Compound & Space group & System & Method & Result \\
\hline
InGaZnO4 & P2/m & Li on Zn's site next to Zn on Ga's site, Ga and Zn ordered in rows, charge -1, spin 1/2, about C1 symmetry, nucleus: Zn with 4 O at 1.97 to 1.99 Å, 1.97 Å from the atom with the most spin & HSE06 & ⁶⁷Zn electric quadrupole coupling e²qQ/h -4.90 MHz; η$_{EFG}$ 0.55; N↑ − N↓ in the atom's Voronoi cell 0.000 electrons; net s-electron spin within the atom's projector augmented-wave sphere -0.005 electrons; p-orbital spin population in the atom's PAW sphere -0.006 electrons; N$_d$↑ − N$_d$↓ in the atom's PAW sphere 0.009 electrons \\
wurtzite zinc(II) oxide & P6$_3$mc & defect pair of sulfur at the oxygen position and nitrogen at the oxygen position, charge 0, spin 1/2, about Cs symmetry, nucleus: Zn with 1 N at 1.97 Å and 3 O at 2.00 Å, 1.97 Å from the atom with the most spin & DD-PBE0 on HSE06 geometries & ⁶⁷Zn electric quadrupole coupling e²qQ/h -10.4 MHz; N↑ − N↓ in the atom's Voronoi cell 0.011 electrons \\